Simulation summary

formula & symmetry & system & method & remark & result \\
\hline
ZnAu$_{2}$Ca$_{2}$ (100) & P4/mbm & 7.3 Å thin film & MS0 & - & work function Φ 2.75 eV \\
Al$_{6}$Cu$_{5}$Ni (010) & Cmmm & 18.5 Å thin film & r2SCAN & - & average nearest-neighbor distance 2.517 angstrom; slab thickness between the outermost nuclei 16.92 angstrom; shortest interatomic distance 2.444 angstrom \\
Al$_{8}$Rh$_{2}$Fe & Immm & - & r2SCAN+rVV10 & not the ground state & net magnetization 0.12 μB/atom \\
Sr$_{4}$Sb$_{2}$N (100) & I4/mmm & 12.6 Å thin film & HISS & - & calculated band gap 0.00 eV \\
Zr$_{4}$Hf$_{3}$CN$_{6}$ & P1 & V$_{Zr}^{0}$ defect (site 2 of 4), cell size N$_{atoms}$ = 28 & HSE06 & - & D(E) averaged from about 0.4 eV below to about 0.4 eV above E$_{F}$ 0.215 states/eV per atom \\
PtS$_{2}$ & P6$_{3}$mc & nanosheet, 2-layer-thick film & HSE06+BSE & - & binding energy E$_{b}$ of the lowest-energy direct exciton 0.377 eV; energy of the lowest optically active exciton 1.884 eV \\
CuAuBa & P$\bar{6}$m2 & Au$_{Cu}^{0}$ defect, cell size N$_{atoms}$ = 24 & PBEsol & doubtful & D(E) averaged from about 0.4 eV below to about 0.4 eV above E$_{F}$ 0.407 states/eV per atom \\
CoI$_{3}$ & C2/m & V$_{Co}^{0}$ defect, cell size N$_{atoms}$ = 32 & r2SCAN+rVV10 & - & calculated largest spacing between adjacent energy levels near the Fermi level 0.661 eV; calculated ε(lowest unoccupied) − ε(highest occupied) 0.000 eV \\
ordered Ba$_{0.5}$Sr$_{1.5}$Zn (110) & C2/m & 8.6 Å thin film & HSEsol & - & work function Φ 2.59 eV \\
AgAlO2 & P63/mmc & As substituting for Al, 1 in 8 & HSE06 & - & substitution energy 7.38 eV \\
CuFrO$_{2}$ (100) & Cmcm & 5.5 Å thin film & HSE06 & - & calculated band gap 3.04 eV \\
HgScRbBr$_{6}$ (11$\bar{2}$0) & P312 & 7.1 Å thin film & PBEsol & - & ionization energy 7.01 eV \\